DFT results

According to r²SCAN, In₅NSb₄ [R3m, no. 160] has a density of 5.726 g/cm³, a nearest-neighbor distance averaged over all atoms of 2.636 angstrom, a unit cell dimension a of 4.441 angstrom, a cell length c of 54.75 angstrom and an average distance from the N site to its 4 nearest neighbors of 2.486 angstrom.

At the rev-vdW-DF2 level, SiSe2 [P63/mmc] shows an energy difference ΔE with respect to the I4̄2d phase of 423.7 meV/atom.

According to r²SCAN, LaPdPb [P-6m2] has a formation enthalpy of -0.83 eV per atom.

At the PBEsol level, MoAl5 [R32] shows a D(E) averaged from about 0.2 eV below to about 0.2 eV above E_F of 0.269 states/eV per atom, a Voigt–Reuss–Hill shear modulus of 90.92 GPa, a modulus of elasticity (Hill average) of 219.7 GPa, an elastic stiffness c11 of 222.9 GPa, an elastic stiffness c12 of 56.94 GPa and an elastic stiffness c13 of 74.09 GPa.

At the DD-r²SCANH level, C₁₀F₈N₂ [P2₁/c, no. 14] shows a calculated bandgap of 6.02 eV.

According to WC, In₆Ga₂N [Fm3̄m, no. 225] (in the unit cell of Sc₆Ga₂N) (remark: doubtful) has a D(E) averaged from about 0.2 eV below to about 0.2 eV above E_F of 0.293 states/eV per atom.

According to SG4, W4IrPt3 [Fmm2] has a D(E) averaged from about 0.2 eV below to about 0.2 eV above E_F of 0.549 states/eV per atom.

At the PBEsol+D3(BJ) level, SbCl5 [P63/mmc] (remark: doubtful) shows a hole effective mass (harmonic mean over directions) of 4.828 m_0.